Computed values

PET-OMat-S (machine-learned potential) gives S incorporated on the C sublattice (S_C) (next to 2 Cr, 3 Ti and 1 V) in triclinic Ti4VCrC4 (space group P-1, No. 2) (1/12 substitution) a substitutional energy of 0.4 eV.

GGA-PBEsol gives W substituting for Mo in β-MoGe2 (space group I4/mmm) (under +1% of biaxial strain in the (001) plane, 1 in 9) a substitutional energy of 0.6 eV.

r²SCAN+D3(BJ) predicts that As substituting for Se (site 1 of 3) in NbMoSe3Te (space group P3m1) (1 in 12) (remark: doubtful: the cells may differ in a second way, such as a distortion that only some of them made, so their differences needn't come from the stated change) has a substitutional energy of 1.3 eV.

SCAN predicts that As incorporated on the P sublattice (As_P) (9-fold site) in hexagonal MgRh6P4 (space group P-6m2, No. 187) (1/12 substitution) (remark: doubtful: it includes the strain energy of another functional's geometry) has a substitutional energy of 0.6 eV.

SevenNet-0 (machine-learned potential) gives Si incorporated on the Ga sublattice (Si_Ga) in β-gallium monoselenide (space group P6_3/mmc, No. 194) (1/16 substitution) (remark: doubtful: it includes the strain energy of another functional's geometry) a substitutional energy of 0.4 eV.

GGA-PBEsol predicts that Cd incorporated on the Sc sublattice (Cd_Sc) in tetragonal ScTaPd6 (space group P4/mmm, No. 123) (1/4 substitution) has a substitutional energy of 1.5 eV.

PET-OMat-S (machine-learned potential) predicts that Sn substituting for Ga (site 4 of 4) in Ga4AlAs5 (space group R3m) (1 in 16) has a substitutional energy of 0.9 eV.

SevenNet-l3i5 (machine-learned potential) gives Sb substituting for Ag in AuAgTe4 (space group P2/c) (1 in 4) (remark: doubtful: it relaxed to a cell whose proportions differ from the given one's by over 8%) a substitutional energy of 0.3 eV.

GGA-PBEsol predicts that As incorporated on the Si sublattice (As_Si) in orthorhombic platinum monosilicide (space group Pnma, No. 62) (1/16 substitution) has a substitutional energy of 1.3 eV.

GGA-PBEsol predicts that O incorporated on the N sublattice (O_N) (next to 2 Ge and 2 Hf) in orthorhombic Hf3Ge3N8 (space group Imm2, No. 44) (1/16 substitution) has a substitutional energy of -2.4 eV.

GGA-PBEsol predicts that Pb incorporated on the Cu sublattice (Pb_Cu) in chalcopyrite copper indium disulfide (space group I-42d, No. 122) (1/8 substitution) has a substitutional energy of 1.7 eV.

GGA-PBE gives Br incorporated on the Se sublattice (Br_Se) in monoclinic Te2Se (space group C2, No. 5) (1/8 substitution) (remark: doubtful: it includes the strain energy of another functional's geometry) a substitutional energy of 0.1 eV.

PET-OMat-S (machine-learned potential) predicts that Sn substituting for Al (site 2 of 5) in CuAl7 (space group P2/m) (1 in 28) has a substitutional energy of 0.8 eV.

AM05 predicts that Sn incorporated on the Si sublattice (Sn_Si) in rhombohedral ZnSiSb2 (space group R3m, No. 160) (1/13 substitution) (remark: doubtful: it includes the strain energy of another functional's geometry) has a substitutional energy of -0.5 eV.

GGA-PBEsol gives Al incorporated on the Ge sublattice (Al_Ge) (site 1 of 2) in monoclinic ordered GeS0.5Te0.5 (space group Cm, No. 8) (1/18 substitution) a substitutional energy of -0.4 eV.

GGA-PBEsol gives Pt incorporated on the Co sublattice (Pt_Co) in rhombohedral CoNiSi4 (space group R-3m, No. 166) (1/4 substitution) a substitutional energy of 0.7 eV.